compound & space group & case & method & remark & (1+/0) donor level above the valence band [eV] & (1+/0) donor level below the conduction band [eV] \\
\hline
alpha-quartz SiO$_{2}$ & #154 & C interstitial (C$_{i}$), spin magnetic moments of 1 and 0 μB in charge states +1 and 0, respectively & DD-r2SCAN & one charge is never the lowest (negative U); the same atoms are lower as another defect & 4.25 & 6.33 \\